First-principles data

| Crystal | Symmetry | Case | Method | Remark | Result |
|---|---|---|---|---|---|
| Mo2GaC MAX phase | #194 | - | DFT-r2SCAN | - | V/N 13.2 Å³ per atom |
| Sr2SmSbO6 | P21/c | Sr on Sm's site, in the growth that favours it most | r2SCAN with HSE06 band edges | - | E_form at the VBM (q = +1) 1.18 eV; E_form at the VBM (q = 0) 1.23 eV; E_form at the VBM (q = -1) 2.37 eV |
| ZnBe3Se4 | #215 | (100) facet, terminated by half a layer of Be over 2 Se, from the bulk band edges | DFT-r2SCAN | - | E_vac − E_VBM 5.81 eV |
| AlTi2O5 | Cmcm | (001) surface, ending in Ti over O | DFT-r2SCAN | - | work function φ 3.64 eV |
| BeSiAsP | #9 | (110) facet, terminated by As over Be and, on the other side, terminated by Be over As | DFT-r2SCAN | - | average surface energy of the two slab faces 1.39 J/m²; average isotropic surface stress (positive = tensile) 2.7 N/m |
| Ag2GaBO4 | #82 | Ag_{Ga} | r2SCAN with HSE06 band edges | further charges may be stable | unpaired-electron count n_unp at a net charge of 0 2; unpaired-electron count n_unp at a net charge of -1 1 |
| rutile SnO2 | P42/mnm | F on O's site next to N on O's site | DFT-HSE06 | F_O–N_O(+6) can rearrange into a lower defect; F_O–N_O(+6) may not be converged; the host may rearrange around F_O–N_O(+6); N_O(+5) can rearrange into a lower defect; N_O(+5) may not be converged; the host may rearrange around N_O(+5) | pairing energy ((F_{O}-N_{O})[6+] from F_{O}[+] + N_{O}[5+], positive means attraction) -1.12 eV |
| Pb(OH)I (lead iodide hydroxide) | #62 | C_{O} | DFT-HSE06 | further charges may be stable | (0/+) thermodynamic transition level above the valence band edge 1.80 eV; donor ionization energy (0/+) 1.89 eV; (2-/0) thermodynamic transition level above the valence band edge 2.05 eV; (2-/0) thermodynamic transition level below the conduction band edge 1.63 eV |
| Mg2TaN3 | C2/m | (10-1) surface, ending in Mg2TaN3 over Mg2TaN3, from the bulk band edges | DFT-HSE06 | - | E_vac − E_VBM 4.91 eV |
| Bi6Cr2O15 | #37 | (010) facet, terminated by O over Bi | DFT-r2SCAN | - | direction-averaged surface stress (tensile positive) 0.2 N/m |
| CdSiAsP | #9 | C_{As} | DFT-HSE06 | - | acceptor ionization energy (-/0) 0.02 eV; (-/0) thermodynamic transition level below the conduction band edge 1.79 eV |
| MgSn(BO3)2 | #148 | Be_{B} | r2SCAN with HSE06 band edges | - | unpaired-electron count n_unp at a net charge of +2 1; unpaired-electron count n_unp at a net charge of +1 0.00; unpaired-electron count n_unp at a net charge of 0 1; unpaired-electron count n_unp at a net charge of -1 0.00 |
| Ba4PtTi2O10 | #64 | Pt_{Ba}, Wyckoff position 8f (0, 0.23, 0.1), at the chemical potential limit most favorable to the defect | r2SCAN with HSE06 band edges | - | E_form (EF at midgap) 2.72 eV |
| Sr3MgPtO6 | R-3c | (10-11) surface, ending in Sr over O, from the bulk band edges | DFT-r2SCAN | - | E_vac − E_VBM 3.99 eV |
| Na2(NH3)2B12H12 | #164 | (01-11) facet, terminated by half a layer of H over half a layer of H and H2B, from the bulk band edges | DFT-HSE06 | - | E_vac − E_VBM 7.94 eV |
| Ba6Fe8S15 | I4/m | (110) surface, ending in half a plane of Ba2S over S | DFT-r2SCAN | - | outward relaxation of surface Ba atoms relative to the slab center -0.46 Å; outward relaxation of surface S atoms relative to the slab center -0.22 Å |
| BaAl4S7 | #31 | - | DFT-r2SCAN | - | calculated min. direct gap 3.79 eV |
| MgCdTe2 | P-4m2 | Li on Cd's site | r2SCAN+rVV10 with HSE06 band edges | further charges may be stable | luminescence band width at 300 K for capture of an electron by the defect with charge 0 0.39 eV |
| MgZnSeS | #160 | N_{Se}, growth conditions giving the lowest defect formation energy | r2SCAN with HSE06 band edges | further charges may be stable | E_form (EF at midgap) 1.91 eV |
| 4H-silicon carbide | #186 | C_{i}-Al_{Si} associate | DFT-HSE06 | - | (2-/-) thermodynamic transition level above the valence band edge 3.12 eV; (2-/-) thermodynamic transition level below the conduction band edge 0.02 eV |
| YCo3O6 | #12 | (131) facet, terminated by 3 O over YCo3 | r2SCAN+U | - | outward relaxation of surface O atoms relative to the slab center -0.02 Å |
| Ti2NiIr | Fm-3m | (110) surface, ending in Ti2NiIr over Ti2NiIr | DFT-r2SCAN | - | outward relaxation of surface Ti atoms relative to the slab center 0.09 Å; outward relaxation of surface Ni atoms relative to the slab center -0.26 Å; outward relaxation of surface Ir atoms relative to the slab center -0.18 Å |
| Sr3MnN3 | #176 | (10-10) facet, terminated by Sr over N and Sr | DFT-r2SCAN | - | surface energy 0.77 J/m² |
| LiBaAs | #187 | Ba_{i} | DFT-HSE06 | further charges may be stable | (+/2+) thermodynamic transition level above the valence band edge 0.94 eV; (+/2+) thermodynamic transition level below the conduction band edge 0.29 eV |